* elementary step RuOF4* + B* → RuOF3* + BF* on Ru(0001): rev-vdW-DF2 (remark: a lower path, on which other bonds change too, may exist) ruthenium-fluorine distance in the activated complex (bond being broken) 2.08 Å, F-B bond length in the transition state (forming bond) 2.08 Å, rigid-slab imaginary frequency at the first-order saddle point, given as a positive number 269 cm-1, total net Bader charge of the adsorbed species in the TS geometry -1.54 e, E_ZPE(TS) − E_ZPE(IS) -0.03 eV